Formula  Symmetry  Functional  Remark  Energy of mixing ΔE_mix (reference states: PbSe and ZnSe, both in space group Fm-3m) [meV/atom]
cubic Pb3ZnSe4  Pm-3m, #221  DFT-r2SCAN  doubtful: the cell and its end members may not have kept one structure  122.1